{"formula": "BaRuSn4", "sg": "I4/mcm", "xc": "r2SCAN", "mean net atomic charge of Ba from Bader analysis [e]": 1.26, "mean net atomic charge of Ru from Bader analysis [e]": -0.83, "mean net atomic charge of Sn from Bader analysis [e]": -0.11}
{"formula": "MoCrNiIr", "sg": "Pmmm, no. 47", "xc": "r2SCAN", "mean net atomic charge of Mo from Bader analysis [e]": 0.65, "mean net atomic charge of Cr from Bader analysis [e]": 0.77, "mean net atomic charge of Ni from Bader analysis [e]": -0.27, "mean net atomic charge of Ir from Bader analysis [e]": -1.15}
{"formula": "KY(CN₂)₂", "sg": "Pbcn, no. 60", "xc": "r2SCAN", "mean net atomic charge of K from Bader analysis [e]": 0.85, "mean net atomic charge of Y from Bader analysis [e]": 2.24, "mean net atomic charge of C from Bader analysis [e]": 1.75, "mean net atomic charge of N from Bader analysis [e]": -1.65}
{"formula": "Ag3Au12Zn", "sg": "P4/mmm", "xc": "r2SCAN", "mean net atomic charge of Ag from Bader analysis [e]": 0.29, "mean net atomic charge of Au from Bader analysis [e]": -0.13, "mean net atomic charge of Zn from Bader analysis [e]": 0.72}
{"formula": "Ag₃Al₅", "sg": "Amm2, no. 38", "xc": "r2SCAN", "mean net atomic charge of Ag from Bader analysis [e]": -0.80, "mean net atomic charge of Al from Bader analysis [e]": 0.48}
{"formula": "La₄SnSb₂", "sg": "I-42d, no. 122", "xc": "r2SCAN+rVV10", "mean net atomic charge of La from Bader analysis [e]": 1.33, "mean net atomic charge of Sn from Bader analysis [e]": -1.83, "mean net atomic charge of Sb from Bader analysis [e]": -1.74}
{"formula": "NaAuThSe3", "sg": "Cmcm", "xc": "r2SCAN+rVV10", "mean net atomic charge of Na from Bader analysis [e]": 0.88, "mean net atomic charge of Au from Bader analysis [e]": -0.27, "mean net atomic charge of Th from Bader analysis [e]": 2.21, "mean net atomic charge of Se from Bader analysis [e]": -0.94}
{"formula": "NbVB3", "sg": "Cmcm", "xc": "r2SCAN", "mean net atomic charge of Nb from Bader analysis [e]": 1.44, "mean net atomic charge of V from Bader analysis [e]": 1.11, "mean net atomic charge of B from Bader analysis [e]": -0.85}